formula, symmetry, system, functional, remark, result
fergusonite LuTaO4, "C2/c, #15", -, r2SCAN, -, unit cell dimension a 6.936 Å; cell parameter along the b axis 10.85 Å; length of lattice vector c 5.038 Å; β (conventional cell) 131.0 deg
Ag2SO3, "P2_1/c, #14", "Bi substitutional on S, substitution level 1/8", r2SCAN, -, unit cell dimension a 4.589 Å; cell parameter along the b axis 7.963 Å; length of lattice vector c 10.54 Å; mean dopant-site bond length (CN = 3) 2.064 Å; relative variation of the volume per atom 1.527 %
K4SnO4, "P-1, #2", -, r2SCAN, -, unit cell dimension a 6.501 Å; cell parameter along the b axis 6.511 Å; length of lattice vector c 9.752 Å
K2FeC4O4, Fddd, "Rh substituting for Fe, 1 in 4", r2SCAN, -, unit cell dimension a 5.567 Å; cell parameter along the b axis 11.40 Å; length of lattice vector c 23.39 Å; mean dopant-site bond length (CN = 4) 1.926 Å; relative variation of the volume per atom 1.488 %
Sr2ZnO2I2, -, "Cl substituting for O in a sheet, 1 in 8", r2SCAN, -, unit cell dimension a 4.226 Å; thickness d from the bottommost to the topmost atom 6.855 Å; mean dopant-site bond length (CN = 2) 2.346 Å; relative change in area per atom 4.929 %
Pd13Al9, "P-3m1, #164", "Zn substitutional on Al (site 1 of 3), substitution level 1/18", r2SCAN, -, unit cell dimension a 8.360 Å; length of lattice vector c 5.403 Å; mean dopant-site bond length (CN = 8) 2.652 Å; relative variation of the volume per atom -0.002 %
Ca2Zn3Al, "Cm, #8", "Ag substitutional on Zn (site 1 of 3), doped with 8.33% silver", r2SCAN, -, unit cell dimension a 10.48 Å; cell parameter along the b axis 4.524 Å; length of lattice vector c 7.348 Å; mean dopant-site bond length (CN = 10) 3.019 Å; relative variation of the volume per atom 0.559 %
Mg2Pd9In, "P4/mmm, #123", -, r2SCAN, -, unit cell dimension a 3.959 Å; length of lattice vector c 11.84 Å
Be17Hf2, "R-3m, #166", "Zr substitutional on Hf, substitution level 1/4", r2SCAN, -, unit cell dimension a 7.479 Å; length of lattice vector c 10.91 Å; mean dopant-site bond length (CN = 19) 2.761 Å; relative variation of the volume per atom 0.475 %
Ti3CuAl2, "P2/m, #10", -, r2SCAN, -, unit cell dimension a 4.847 Å; cell parameter along the b axis 5.519 Å; length of lattice vector c 6.887 Å
CaRhSn2, -, "(001) film, about 15 Å thick", PBEsol, -, unit cell dimension a 4.320 Å; cell parameter along the b axis 10.79 Å; mean NN distance 2.741 Å; thickness d from the bottommost to the topmost atom 14.02 Å
Nb6VPd, "I4/mmm, #139", -, r2SCAN, -, unit cell dimension a 4.606 Å; length of lattice vector c 12.88 Å; ρ_calc 8.684 g/cc; mean NN distance 2.784 Å; smallest interatomic separation 2.779 Å
Ga8PAs7, "Fmm2, #42", -, r2SCAN, -, unit cell dimension a 7.976 Å; cell parameter along the b axis 15.95 Å; length of lattice vector c 11.28 Å
orthorhombic CuGeO3, -, "Zn substitutional on Ge, substitution level 1/8", r2SCAN+D3(BJ), not the ground state, unit cell dimension a 8.233 Å; cell parameter along the b axis 2.928 Å; length of lattice vector c 4.795 Å; mean dopant-site bond length (CN = 4) 1.934 Å; relative variation of the volume per atom -1.522 %
ZrCu2Zn10, "P-1, #2", "Cd substitutional on Zn (10-fold site), substitution level 1/20", r2SCAN, -, unit cell dimension a 5.040 Å; cell parameter along the b axis 6.581 Å; length of lattice vector c 6.632 Å; mean dopant-site bond length (CN = 10) 2.670 Å; relative variation of the volume per atom 2.399 %
YRh3B2, "P6/mmm, #191", "S substitutional on B, substitution level 1/12", r2SCAN, -, unit cell dimension a 5.388 Å; length of lattice vector c 3.185 Å; mean dopant-site bond length (CN = 6) 2.411 Å; relative variation of the volume per atom 2.050 %
Pd6SiSb2, "P31m, #157", "Pb substitutional on Sb, substitution level 1/12", r2SCAN, -, unit cell dimension a 7.002 Å; length of lattice vector c 3.488 Å; mean dopant-site bond length (CN = 9) 2.840 Å; relative variation of the volume per atom 0.069 %
CaLa2Ru, C2/m, -, r2SCAN, -, unit cell dimension a 12.96 Å; cell parameter along the b axis 3.981 Å; length of lattice vector c 10.01 Å
β1-Cu3Al, Fm-3m, "V substituting for Al, 1 in 8", r2SCAN, -, unit cell dimension a 5.790 Å; mean dopant-site bond length (CN = 8) 2.543 Å; relative variation of the volume per atom 0.423 %
Ca2Ag, "I4/mmm, #139", "Au substitutional on Ag, substitution level 1/9", r2SCAN, -, unit cell dimension a 3.704 Å; length of lattice vector c 13.39 Å; mean dopant-site bond length (CN = 8) 3.136 Å; relative variation of the volume per atom -0.518 %
AsP3, R3, "Sb substituting for As, 1 in 18", r2SCAN, -, unit cell dimension a 7.946 Å; length of lattice vector c 4.560 Å; mean dopant-site bond length (CN = 3) 2.574 Å; relative variation of the volume per atom 0.668 %
Sc2GeSb2Te7, "P-3m1, #164", -, r2SCAN+rVV10, -, unit cell dimension a 4.200 Å; length of lattice vector c 24.17 Å
Ca2In2Bi3, "C2/m, #12", -, r2SCAN, -, unit cell dimension a 8.372 Å; cell parameter along the b axis 5.086 Å; length of lattice vector c 11.42 Å; ρ_calc 6.591 g/cc; mean NN distance 3.098 Å; β (conventional cell) 103.9 deg
IrNi7, "Fm-3m, #225", -, PBEsol, -, unit cell dimension a 7.050 Å